Simulation summary

[DFT (r2SCAN)] MgRu2As2 [I4/mmm, tetragonal]: color coordinate L* = 74, a* coordinate in CIELAB color space = -7, b* (CIELAB color) = 4, C* value in CIELAB color space = 8
[r2SCAN+U] Mn7W(PO4)12 [P1, triclinic]: total spin magnetic moment with spin-orbit coupling = 5.00 μB per formula unit
[DFT (r2SCAN)] NiAuSi2 [P-3m1]: formation energy = -0.2 eV/atom
[r2SCAN+rVV10] OsI2F2 [Cmmm]: principal EFG component V_zz at the I site = -54.4 ×10²¹ V/m², asymmetry parameter of the electric field gradient at I = 0.40, magnitude of the I quadrupole coupling constant = 905 MHz, highest I NQR frequency = 264 MHz, principal EFG component V_zz at the F site = 12.2 ×10²¹ V/m², asymmetry parameter of the electric field gradient at F = 0.03